According to revPBE+D3(BJ), AlB2-type lutetium diboride has an elastic constant C33 of 373.2 GPa, an elastic constant C44 of 198.9 GPa, a Poisson's ratio (Hill average) of 0.117, a longitudinal speed of sound in a polycrystal of 6.639 km/s, a transverse speed of sound in a polycrystal of 4.373 km/s and an elastic Debye temperature of 646.4 K.
At the PBEsol level, trigonal SnGaSrH in #156 shows an elastic constant C33 of 53.54 GPa, an elastic constant C44 of 32.77 GPa, a Poisson's ratio (Hill average) of 0.195, a longitudinal speed of sound in a polycrystal of 4.062 km/s, a transverse speed of sound in a polycrystal of 2.502 km/s and an elastic Debye temperature of 296.7 K.
At the PBEsol level, rhombohedral magnesium germanium nitride in #166 (uniaxial strain ∥ [0001]: +0.8%) shows an elastic constant C33 of 425.8 GPa, an elastic constant C44 of 124.8 GPa, an energy relative to the unstrained cell of 0.725 meV/atom, a uniaxial stress, positive in tension of 3.353 GPa, a Poisson's ratio (Hill average) of 0.191 and a longitudinal speed of sound in a polycrystal of 8.483 km/s.
According to PBEsol, OsB2 in P63/mmc has an elastic constant C33 of 920.8 GPa, an elastic constant C44 of 224.6 GPa, a Poisson's ratio (Hill average) of 0.264, a longitudinal speed of sound in a polycrystal of 6.798 km/s, a transverse speed of sound in a polycrystal of 3.852 km/s and an elastic Debye temperature of 613.4 K. In experiments on OsB2 (Pmmn), the Debye temperature is 550 K.